First-principles data

bare ruthenium(0001), H2O adsorbed on a full inhibitor layer of 1,3-dimethylimidazol-2-ylidene (bound by IMe → C5H7N2* + ½ H2; 3.8 per nm²), 1.57 nm² supercell by r2SCAN+rVV10 → shortest distance from the molecule's H to the surface's C 2.31 Å, Bader charge of the adsorbate -0.05 e